At the PET-OMat-S (machine-learned potential) level, As3Nb3PSb2Ta3 in C2, no. 5 shows a Hill-averaged shear modulus G_H of 79.55 GPa, an aggregate Young's modulus Y (VRH) of 203.9 GPa, a maximum zone-centre phonon frequency ω_max of the modelled cell of 335.6 cm^-1, a ΔE_mix vs. Imm2 TaNbAsP and Imm2 TaNbAsSb of 40.78 meV atom⁻¹, a ν_H of 0.282 and a speed of sound (longitudinal, polycrystalline) of 5.181 km s⁻¹.